DFT results

At the SevenNet-l3i5 (machine-learned potential) level, MgNiIn (Pnma) shows a formation energy of -0.20 eV atom⁻¹.